O vacancy near the SiO₂/4H-SiC(11̄00) interface, 2.0 Å from interface 1 in a-SiO₂, coordinated by 2 Si | HSE06 (remark: one site in one model; one charge is only metastable; a nearby site is lower; a lower state of another sort isn't counted; this method missed its lab check) | transition level above valence band of 4H-SiC (+2/0) -0.38 eV | transition level below conduction band of 4H-SiC (+2/0) 3.51 eV | transition level above valence band of amorphous SiO2 (+2/0) 1.82 eV | transition level below conduction band of amorphous SiO2 (+2/0) 5.65 eV | transition level above valence band of 4H-SiC (+1/0) -0.67 eV | transition level below conduction band of 4H-SiC (+1/0) 3.81 eV